Simulation summary

| compound | symmetry | system | method | remark | highest optical phonon frequency at Γ [1/cm] |
|---|---|---|---|---|---|
| MgCdS₂ | P4/mmm, #123 | with the lattice vectors of MgCdSe₂ | PET-OMAD-S (machine-learned potential) | without LO-TO splitting | 213 |